Simulation summary

C14 Laves phase Na₂Ba, neutral point defect v_{Na} (site 1 of 2), 36-atom simulation cell by HSE06 => mean density of states in a window of roughly ±0.4 eV centred on EF 0.736 states/eV per atom
TaW5Mo2 [Pbam], neutral Ta vacancy, 32-atom cell, from the pure elements by GGA-PBEsol (remark: doubtful) => E_form 4.5 eV
wurtzite-stannite MgCu₂SiSe₄, point defect Bi_{Si}, 1 out of 4 by rMS-RPBEl => net spin magnetic moment per cell 0.981 Bohr magnetons, maximum local spin moment 0.108 Bohr magnetons
CoNiMn₂ [P4/mmm] by PET-OMat-S (machine-learned potential) => mixing energy relative to NiMn and CoMn in the Pm-3m structure -1.287 meV atom⁻¹
Mg₃ScNi₄(110) slab [P4/mmm], 4.4 Å thick by BLYP => WF 2.5 eV
MnNb2S4Se2 [P3m1], Hf substituting for Nb (site 2 of 2), 1 in 8 by r2SCAN+rVV10 (remark: not the ground state) => mean density of states in a window of roughly ±0.4 eV centred on EF 0.368 states/eV per atom, spin polarization ratio near the Fermi energy 8.09 %, net spin magnetic moment per cell 11.21 Bohr magnetons, maximum local spin moment 3.412 Bohr magnetons
AuCu(110) slab [Pm-3m], 10.8 Å thick by HSE06 => calculated energy gap 0.0 eV
Hf₂Zr₂C₂SO [P2/m] by vdW-DF2 (remark: doubtful: it includes the strain energy of another functional's geometry) => ΔHf -1.6 eV atom⁻¹
MnPd4Pt [C2/m] by PBEsol+DMFT (remark: not the ground state) => largest paramagnetic-state d-shell local moment at long times 4.132 Bohr magnetons, maximum instantaneous local moment of a d shell 4.205 Bohr magnetons
Hf2ZrPd9 [P4/mmm], neutral Zr-on-Hf antisite, 24-atom cell by r²SCAN => mean outward relaxation of the nearest neighbours around the defect 0.005 Å, maximum host-atom displacement 0.008 Å
La5YAg4 [P4/mmm], (110) surface, 7.9 Å film by r²SCAN => mean distance to the closest neighbouring atom 3.222 Å, geometric slab thickness excluding atomic radii 5.548 Å, shortest interatomic distance 3.127 Å
SrCoO₂Br [Cmcm], point defect Te_{Br}, 1 out of 6 by GGA-PBEsol => substitutional energy 2.5 eV
GdNbO4 [I41/a], (001) surface, 5.5 Å film by PBEsol+SOC => ionisation energy 7.1 eV
Mg₂Ag₃In(11-20) slab [P-3m1], 4.7 Å thick by r²SCAN (remark: doubtful) => mean density of states in a window of roughly ±0.2 eV centred on EF 0.331 states/eV per atom
SrVNiAs2 [I-4m2] by AM05 => mean density of states in a window of roughly ±0.4 eV centred on EF 0.573 states/eV per atom, spin polarization ratio near the Fermi energy 41.51 %, maximum local spin moment 1.244 Bohr magnetons
Na₂US₃(010) slab [C2/m], 17.8 Å thick by rVV10 => maximum local spin moment 1.939 Bohr magnetons
orthorhombic PdSi(110) slab, 7.3 Å thick by OFR2 (remark: doubtful: it includes the strain energy of another functional's geometry) => E_surf 1.5 J m-2
Mg₁₄ZnSi [P-6m2], neutral point defect v_{Mg} (next to 10 Mg and 2 Si), 32-atom cell, chemical potentials of the pure elements by r2SCAN+rVV10 (remark: doubtful: it includes the strain energy of another functional's geometry) => E_form 0.7 eV
MnSb2O6 [P-31m], (11-20) surface, 7.8 Å film by r²SCAN => net magnetization 0.6 μB/atom
HfAuAl [P6₃/mmc], neutral point defect v_{Al}, 36-atom simulation cell by GGA-PBEsol => mean density of states in a window of roughly ±0.4 eV centred on EF 0.564 states/eV per atom
Ca₃Ga₃Si [P-1] by HSE06 => mean density of states in a window of roughly ±0.4 eV centred on EF 0.397 states/eV per atom
CaMg₂Rh(010) slab [Pnma], 7.8 Å thick by optPBE-vdW => mean density of states in a window of roughly ±0.2 eV centred on EF 0.501 states/eV per atom
BaIr₂(001) slab [P4₃32], 10.0 Å thick by HSE06 => mean density of states in a window of roughly ±0.2 eV centred on EF 0.402 states/eV per atom
KLiMgO₂ [C2/m], point defect Cd_{Li}, 1 out of 6 by GGA-PBEsol => calculated maximum gap around the Fermi energy 2.433 eV, calculated HOMO-LUMO gap 0.000 eV
Y₃Cu₂Al [P4/mmm] by SevenNet-0 (machine-learned potential) => lowest zone-center optical phonon frequency (negative if imaginary) 63.74 cm-1
ordered Rb₀.₈K₀.₂F [I4/m] by SevenNet-0 (machine-learned potential) => bulk elastic modulus 26 GPa
Sr2Bi2O2Se3 [C2/m], (010) surface, 8.1 Å film by rev-vdW-DF2 (remark: doubtful: it includes the strain energy of another functional's geometry) => E_surf 0.7 J m-2
Tl₂RuCl₂Br₄(110) slab [C2/m], 11.3 Å thick by r²SCAN => mean distance to the closest neighbouring atom 2.618 Å, geometric slab thickness excluding atomic radii 8.881 Å, shortest interatomic distance 2.291 Å
Zr₃SiN(100) slab [Cmcm], 3.4 Å thick by HSE06 (remark: doubtful: it includes the strain energy of another functional's geometry) => E_surf 2.0 J m-2
UIr₂Si₂ [P4/nmm] by rVV10 (remark: not the ground state) => net magnetization 0.2 μB/atom
SrPb₂F₆(001) slab [Immm], 12.4 Å thick by HSE06 => calculated lowest direct bandgap 6.071 eV
LiBC₂O₄F₂ [Cmcm] by HSE06 => lattice constant a 6.401 Å, cell length b 11.72 Å, c-axis lattice parameter 6.438 Å